tetragonal Al6LaMn in P4/mmm, No. 123 (antiferromagnetic order between adjacent (001) planes) was studied in PBEsol+SOC, where its density of states within about 0.4 eV of the Fermi level equals 0.510 states/eV per atom, its largest spin moment on one atom equals 2.484 μB and its largest orbital moment on one atom, in size equals 0.023 μB.